{"compound": "hydroxylated w-ZnO(0001) with a bridging OH coverage of 5.6 nm⁻²", "system": "C atom (in C2H3O2; bonded to 3 H and C) of the adsorbed product of the step OH* + AcOH → OAc* + H2O, surface concentration Γ = 0.92 nm⁻²", "method": "HSE06 ΔSCF on r2SCAN+rVV10 geometries", "remark": "not checked against measurements; the slab has an unscreened polarization field; the product may have lower forms", "C 1s XPS chemical shift referenced to the C atom bonded to C and 3 H in the free AcOH molecule [eV]": -2.75}
{"compound": "hexagonal La2O3", "space_group": "P-3m1", "system": "point defect Fe_{La}, total spin moment of 4 μB in the -1 charge state and 3 μB in the -2 charge state", "method": "r2SCAN", "remark": "it has rearranged away from the named sites; a real capture probably passes through an excited state; one vibration describes it poorly; from an extrapolated curve; such barriers missed their lab check, and real ones can be far lower", "classical e⁻ capture barrier (CCD curve crossing, q_initial = -1) [eV]": 0.17, "electron capture barrier from Marcus theory (initial charge state -1) [eV]": 0.10}
{"compound": "the reaction MoOCl4* → MoOCl3* + Cl* on Mo(321) precovered with 7.2 CO per nm²", "system": "1.11 nm² cell", "method": "optB88-vdW//rev-vdW-DF2", "remark": "the same calculation in rev-vdW-DF2 missed its lab check on clean surfaces' barriers; the layer rearranges into a higher form than its reference, and a lower one may exist", "coverage-induced shift of the transition-state energy from its clean-surface value, both relative to the gas phase [eV]": 2.46}
{"compound": "gaseous CrMe2", "system": "name: dimethylchromium", "method": "G0W0@ωB97X-D3(BJ)//ωB97X-D3(BJ)", "remark": "not checked against measurements", "negative of the energy of occupied level 7 relative to vacuum, counted from the highest, degenerate levels grouped [eV]": 10.1, "negative of the energy of occupied level 8 relative to vacuum, counted from the highest, degenerate levels grouped [eV]": 13.3, "negative of the energy of occupied level 9 relative to vacuum, counted from the highest, degenerate levels grouped [eV]": 13.4, "negative of the energy of occupied level 10 relative to vacuum, counted from the highest, degenerate levels grouped [eV]": 21.1}
{"compound": "amorphous Si3N4 surface bearing 4.3 F nm⁻² and 4.3 NH nm⁻²", "system": "O atom (bonded to H and C, and to Si of the surface; donating an H bond to N) of intact adsorbed EtOH, surface concentration Γ = 0.86 nm⁻²", "method": "HSE06 ΔSCF on r2SCAN+rVV10 geometries", "remark": "not checked against measurements; one small patch, and a learned potential made the glass; the surface is metastable, as it has a lower form", "ΔEB O 1s relative to gas-phase EtOH O bonded to H and C [eV]": -0.04}
{"compound": "wurtzite BeO", "system": "point defect K_{i}, dopant-favourable growth limit, μ_K − μ_K(elemental) = 0 eV", "method": "r2SCAN with HSE06 band edges", "remark": "a lower state may be missing; not checked against measurements", "formation energy in the +1 charge state with the Fermi level at the valence band maximum [eV]": 5.98, "formation energy in the 0 charge state with the Fermi level at the valence band maximum [eV]": 13.02, "formation energy with the Fermi level at midgap [eV]": 10.76}
{"compound": "H-covered Ge(100)-(2×1) at 1 ML (one H per dimer atom)", "system": "reaction Ge-H* + SiH2Cl2 → Ge-SiH2Cl* + HCl (ligand exchange on a hydrogen-ended surface), 1.28 nm² supercell", "method": "transition-state theory on ωB97M-V//r2SCAN+rVV10", "remark": "not checked against measurements", "log k (base 10, s⁻¹) referenced to the adsorbed state, T = 300 °C": -3.6, "log k (base 10, s⁻¹) referenced to the adsorbed state, T = 400 °C": -1.2}
{"compound": "alpha-quartz GeO2", "system": "point defect Y_{Ge}, charge 0, spin 1/2, about C1 symmetry, nucleus: O with 1 Ge at 1.81 Å and 1 Y at 2.48 Å, with the most spin", "method": "HSE06", "remark": "a lower, rearranged state exists", "¹⁷O principal hyperfine coupling constant (smallest in magnitude) [MHz]": 87.9, "intermediate-magnitude principal value of the ¹⁷O hyperfine tensor [MHz]": 91.3, "principal component of A(¹⁷O) with the largest absolute value [MHz]": -314, "core correction A1c to the ¹⁷O Fermi-contact hyperfine coupling [MHz]": 115}
{"compound": "BN", "system": "recoil event initiated on the nitrogen sublattice, h-BN structure, bonded to 3 B, 192-atom cell, 0 K, r2SCAN+rVV10 lattice parameters, PKA direction [0.16 -1 0.84 0.47] in four-index notation, 60° off-bond, 1.0 Å impact parameter on the N atom 4.2 Å ahead, individual trajectory, recoil energy 24.8 eV", "method": "PBEsol on r2SCAN geometries", "remark": "not checked against measurements", "excess energy of the relaxed damaged cell over the undamaged cell [eV]": 10.18}
{"compound": "amorphous In-Zn oxide (In:Zn = 1:2)", "system": "Zn atom (bonded to 5 O; to 4 O without the defect; 3.40 Å from the defect) at an O vacancy (charge +2; the missing O was bonded to 2 In and 2 Zn; nearest metals In at 2.2 Å, Zn at 2.2 Å, In at 2.3 Å, Zn at 2.8 Å and Zn at 3.4 Å)", "method": "LAK on r2SCAN geometries", "remark": "such values missed their lab check; a learned potential made the glass", "nuclear quadrupole coupling constant C_Q of ⁶⁷Zn [MHz]": 32.2}
{"compound": "the reaction CHNH2* → CNH2* + H* on Al-terminated Ni2Al3(10-11)", "method": "rev-vdW-DF2", "breaking C-H bond distance at the TS [Å]": 1.63, "imaginary frequency of the transition state (magnitude, rigid slab) [cm⁻¹]": 1144, "q_Bader(ads) at the TS [e]": -2.21, "ΔZPE‡ (forward) [eV]": -0.18}
{"compound": "amorphous indium-gallium oxide (1:5 In:Ga)", "system": "Ga atom (bonded to 4 O at 1.79 to 1.89 Å) (the lower in coupling of 2 such), no defects, quench #6", "method": "r2SCAN with semicore states", "remark": "such values missed their lab check; a learned potential made the glass", "C_Q(⁷¹Ga) [MHz]": -22.5}